r2SCAN meta-GGA predicts that trigonal Al<sub>2</sub>NP [P3m1] (ε<sub>biax</sub> = -0.5% in the (0001) plane) has a min. optical phonon freq. at Γ (imag. as negative) of 87.58 cm^-1.